DFT results

[LAK with a full core hole on r2SCAN geometries] amorphous indium gallium zinc oxide with an atomic ratio of In:Ga:Zn = 1:3:6, O atom (neighbours Ga at 1.87 Å (which has 4 O), Zn at 1.96 Å (4 O), Zn at 2.03 Å (4 O), Zn at 2.04 Å (4 O)), no defects, quench #7, broadening = 1 eV, energy calibrated to expt. ZnO peak (remark: not checked against measurements; a learned potential made the glass): cross section at the 1st of 4 maxima in the O K-edge NEXAFS spectrum = 1.01 Mb, maximum cross-section σ_max of O K-edge absorption peak 2 of 4 = 1.08 Mb, O K-edge XAS peak height (absolute cross section, 3rd of 4 peaks) = 0.48 Mb, σ_abs at the 4th of 4 O K-edge maxima = 0.43 Mb
[r²SCAN] amorphous Ga-Zn oxide (Ga:Zn = 2:1), O atom (bonded to 3 Ga; 2.82 Å from the defect) at interstitial H (charge -1; as H on metal; nearest metals Ga at 1.6 Å, Ga at 2.0 Å, Ga at 2.5 Å, Ga at 3.1 Å and Zn at 3.4 Å) (remark: such values missed their lab check; a learned potential made the glass; usually not the lowest form at this charge): ¹⁷O NMR quadrupolar coupling parameter C_Q = 3.60 MHz, EFG tensor asymmetry = 0.31
[PBEsol on r2SCAN geometries] orthorhombic RhSi (rhodium silicide) (space group Pnma, #62), vacancy-assisted iron migration, substitutional on the Rh site, paired with a Rh vacancy, b < a < c setting: μ(Fe) at the transition state = 0.42 μB
[RPBE//rev-vdW-DF2] reaction (CH3)2NNH2* → N(CH3)2* + NH2* on Ru(0001) precovered with 1.3 cod per nm², 1.59 nm² cell, cod: 1,5-cyclooctadiene: E_a from the adsorbed reactant = 0.28 eV
[RPBE//r2SCAN+rVV10] zinc blende ZnS(110), unpassivated, etch step ClF3(g) → ClF2 (on 1 S and 1 Zn) + F (on 1 Zn) (ClF3 breaking its Cl-F bond), surface area of 1.22 nm² per cell (remark: not checked against measurements; a barrierless path may exist): activation energy from the adsorbed state = 0.25 eV, transition-state energy vs. reactants at infinite separation = -0.21 eV, reverse barrier = 0.43 eV
[r²SCAN] bare amorphous Al2O3, one impact of a neutral 15 eV Ar atom, incident along the normal, aimed at a point 0.1 Å from the highest Al atom, on a line that passes 0.10 Å from Al 0.5 Å below the top and 1.69 Å from O at the top, slab at 0 K, at the moment of the greatest force on the projectile (remark: not checked against measurements; one trajectory, not a mean; a learned potential made the glass): potential energy relative to the slab at rest and the projectile at infinity = 8.42 eV
[HSE] 2H-WS2 (space group P63/mmc), C on W's site (remark: a charge may not be stable; a further charge may be stable): lowest stable charge state q = -2 e
[PBEsol on HSE06 geometries] diamond-cubic Ge (space group Fd-3m), Au on Ge's site, at the measured lattice, charge -2, spin 1/2, about Cs symmetry, nucleus: Ge with 4 Ge at 2.45 to 2.46 Å, 7.94 Å from the atom with the most spin, mean of 2 alike (remark: not a gapped ground state in this method; sensitive to the k-mesh): spin-up minus spin-down electron count in the atom's Voronoi cell = 0.018 electrons
[r2SCAN ΔSCF on r2SCAN+rVV10 geometries] amorphous SiO2 with 4.1 F atoms/nm², Hf atom (bonded to 4 O, and to O of the surface) of intact adsorbed Hf(OMe)4, surface coverage 0.69 nm⁻² (remark: its lab check passed, but had no case like this; one small patch, and a learned potential made the glass; the surface is metastable, as it has a lower form; its calibration, in a metal, may not carry over; at best metastable, as a reacted form is lower; less sure for a transition metal in a compound): Hf 4f7/2 binding energy (referenced to the vacuum level of the adsorbate-free surface, calibrated to one measured line) = 22.53 eV
[r²SCAN] amorphous In-Ga-Zn oxide (In:Ga:Zn = 2:3:1), In atom (with a share of the trapped electrons; neighbours O at 2.08, 2.11 and 2.18 Å; nearest metal Ga at 2.71 Å; 1.66 Å from the defect) at an O vacancy (charge 0; the missing O was bonded to 2 In and 1 Ga; nearest metals Ga at 1.5 Å, In at 1.7 Å, In at 2.5 Å, Ga at 2.8 Å and Zn at 3.1 Å) (remark: a learned potential made the glass): defect-induced increase in the s-electron population of the atom's sphere = 0.10
[harmonic transition-state theory on RPBE//rev-vdW-DF2] the reaction HfH(cyclo[CCHCHCHCH])Cp(NH)Cl* → Hf(cyclo[CCHCHCHCH])Cp(NH)Cl* + H* on Hf/N-terminated HfN(100) (remark: the saddle has no imaginary mode on a rigid slab): log10 k_fwd (s⁻¹) at 200 °C = 2.0, log10 k_fwd (s⁻¹) at 300 °C = 3.9, log10 k_fwd (s⁻¹) at 400 °C = 5.1, log10 of the backward rate constant in site⁻¹ s⁻¹ at 300 °C and unit coverages = 7.6
[HISS] interstitial H near the interface of Hf0.5Zr0.5O2/SiO2 on Si(001), defect 1.3 Å deep in amorphous SiO2 from its interface (no. 1) with the top surface of (001)-oriented Si, bonding to 1 Si at net charge +1 and 1 Si at -1 (remark: one site in one model; shallow levels aren't counted; its rebonding leaves an atom further out short of a bond; its depth differs with its charge): equilibrium charge state at E_F = E_VBM of Si = 1 e, defect charge state with the Fermi level at the Si conduction band edge = -1 e
[HSE06 (relaxed in HSE06) + transition-state theory with r2SCAN prefactors] a-In-Ga-Mg-O (In:Ga:Mg = 1:1:1) containing an H_i defect (remark: a learned potential made the glass; the activation energy is too high, to judge by measurements on In-Ga-Zn oxides): σ_Ea of the defect diffusion coefficient over samples, charge +1, 100 to 400 °C = 0.35 eV
[rev-vdW-DF2//r2SCAN+rVV10] fluorinated anatase TiO2(101) carrying 5.2 on-top (terminal) and 5.2 bridging F per square nanometre, etch step *TiF + *O + HF(g) + HF(g) → *TiF-F + *O-H + HF(g), where F is shared with Ti (HF splitting its H-F bond over TiF and O, with a second HF as the proton's relay), at a site with one Ti that starts bonded to O at 1.86, O at 1.93, O at 1.93, O at 1.96, O at 2.00 and F at 1.98 Å, 1.16 nm² cell (remark: not checked against measurements; an adsorbed atom ends beneath the surface): ΔE on going from isolated reactants to isolated products at the preferred site among those tested = 0.45 eV
[rev-vdW-DF2//r2SCAN+rVV10] Si(111) with one H on each top Si atom, etch step (*Si)GeBr3 + Br(g) → *Si• + GeBr4(g) (Br• breaking the last Ge-Si back bond, from the Ge side), surface area of 1.15 nm² per cell (remark: r2SCAN+rVV10 missed its lab check on barriers; a barrierless path may exist; semilocal DFT tends to lower or remove radicals' barriers; without the halogen atom's spin-orbit coupling): transition-state energy vs. reactants at infinite separation = -0.06 eV
[HSE] 4H-SiC (space group P63mc), Pt on Si's site, 4H polytype, charge -2, spin 1, on the hexagonal site of Si, about C3v symmetry, nucleus: C with 4 Si at 1.87 to 1.90 Å, 4.78 Å from the atom with the most spin, mean of 6 alike (remark: the ground state is unsure): ¹³C hyperfine A-tensor eigenvalue closest to zero = 8.08 MHz, middle principal component of the carbon-13 HFC tensor (ordered by magnitude) = 8.14 MHz, largest-magnitude principal value of the ¹³C hyperfine tensor = 12.3 MHz, core polarisation term of the ¹³C isotropic HFCC = -1.29 MHz